DFT results

Crystal	Case	Theory	Remark	Result
bare TiN(100)	tricarbonyl(2,3-dimethylbutadiene)ruthenium adsorbed on a full inhibitor layer of aniline (bound by aniline → C6H6N* + ½ H2; 4.5 per nm²), 1.78 nm² cell	r2SCAN+rVV10	its electronic state is in doubt	nearest-neighbor distance from the molecule's H to inhibitor C 2.64 Å; z-position of the precursor Ru relative to the top heavy atom of the undisturbed layer 3.8 Å; sum of the Bader net atomic charges over the adsorbed molecule -0.01 e
clean (111) facet of Cu	tetrakis(dimethylamido)hafnium adsorbed on a full inhibitor layer of hexanethiol (bound by HexSH → C6H13S* + ½ H2; 6.1 per nm²), less one molecule per cell,, 1.48 nm² cell	r2SCAN+rVV10	-	nearest-neighbor distance from the molecule's H to inhibitor C 2.76 Å; z-position of the precursor Hf relative to the top heavy atom of the undisturbed layer 3.3 Å; sum of the Bader net atomic charges over the adsorbed molecule 0.01 e
clean (0001) facet of Ru	tricarbonyl(1,3-cyclohexadiene)ruthenium adsorbed on a full inhibitor layer of acetylacetone (enol) (bound by Hacac → C5H7O2* + ½ H2; 2.5 per nm²), 1.57 nm² cell	r2SCAN+rVV10	-	nearest-neighbor distance from the molecule's H to inhibitor C 2.53 Å; z-position of the precursor Ru relative to the top heavy atom of the undisturbed layer 0.7 Å; sum of the Bader net atomic charges over the adsorbed molecule -0.02 e
amorphous Si3N4 with 4.3 NH2 and 4.3 NH per nm²	(cyclopentadienyl)tris(dimethylamido)hafnium adsorbed on a full inhibitor layer of benzotriazole (bound by benzotriazole + NH2* → C6H4N3* + NH3; 3.4 per nm²), less one molecule per cell,, 1.16 nm² cell	r2SCAN+rVV10	one patch of a glass that a learned potential made; the slab has a lower form	nearest-neighbor distance from the molecule's H to inhibitor C 2.60 Å; z-position of the precursor Hf relative to the top heavy atom of the undisturbed layer 0.3 Å; sum of the Bader net atomic charges over the adsorbed molecule 0.00 e